Computed values

clean tungsten-terminated WC(0001), reaction HfCp(NMe2)3 → Hf(C5H5)(NMe2)2* + NMe2* (HfCp(NMe2)3 = (cyclopentadienyl)tris(dimethylamido)hafnium), supercell area of 0.88 nm² | r2SCAN+rVV10 (remark: crowded by its periodic images) | Hf–N separation at the saddle point for the bond that breaks 2.83 angstrom | lower bound on the magnitude of the imaginary vibrational frequency at the transition state 214 1/cm